| formula | space group | case | theory | ⟨q_Bader⟩ over 3 Ge atoms at 2.6 Å from the defect centre [e] | ⟨q_Bader⟩ over 3 Ge atoms at 3.1 Å from the defect centre [e] | ⟨q_Bader⟩ over 5 Ge atoms at 4.0 Å from the defect centre [e] | ⟨q_Bader⟩ over 2 Ge atoms at 4.3 Å from the defect centre [e] | ⟨q_Bader⟩ over 3 Ge atoms at 4.8 Å from the defect centre [e] |
|---|---|---|---|---|---|---|---|---|
| diamond-cubic Ge | Fd-3m | Ga on Ge's site next to N on Ge's site, at the measured lattice, charge 0 | r2SCAN | 0.39 | -0.10 | -0.01 | -0.01 | -0.01 |